Simulation summary

r²SCAN run on AuAlSnSe4 (P1) finished: spectral reflectance at 589 nm = 29.16 %, real part of the complex refractive index at 589 nm = 2.947, k (589 nm) = 1.030, real part of the complex refractive index at 193 nm = 1.919, k (193 nm) = 1.911
r2SCAN+rVV10 run on monoclinic W4PtS10 (C2/m, No. 12) finished: volume = 18.9 Å^3/atom